Formula  System  Theory  Remark  ∫(ρ↑ − ρ↓) dV over the atom's Voronoi cell [electrons]
diamond cubic Si  vacancy-O pair (Vac_Si–O_i), charge +1, spin 1/2, about C2v symmetry, nucleus: Si with 4 Si at 2.36 to 2.37 Å, 5.76 Å from the atom with the most spin, mean of 2 alike  PBEsol on HSE06 geometries  another electronic state than HSE06's  0.003